Simulation summary

NiPt2Zn (P4/mmm) by DFT-PBEsol -> bulk modulus 223 GPa